DFT results

PBEsol+DMFT run on AlSb (aluminium antimonide), Al-site Ru, 1-in-16 replacement finished: maximum long-time d-shell magnetic moment in the paramagnetic phase = 0.512 Bohr magnetons, maximum instantaneous local moment of a d shell = 1.477 Bohr magnetons
PBEsol+DMFT run on VBr2 (vanadium dibromide) [P-3m1, trigonal] (remark: not the ground state) finished: maximum long-time d-shell magnetic moment in the paramagnetic phase = 2.991 Bohr magnetons, maximum instantaneous local moment of a d shell = 3.075 Bohr magnetons
PBEsol+DMFT run on MgZrRh [Pnma] finished: maximum long-time d-shell magnetic moment in the paramagnetic phase = 0.000 Bohr magnetons, maximum instantaneous local moment of a d shell = 1.169 Bohr magnetons, mass enhancement m*/m = 1.026
PBEsol+DMFT run on La2MnPt4Si3 [P-4m2], neutral La vacancy, 30-atom cell (remark: not the ground state) finished: maximum long-time d-shell magnetic moment in the paramagnetic phase = 3.738 Bohr magnetons, maximum instantaneous local moment of a d shell = 3.869 Bohr magnetons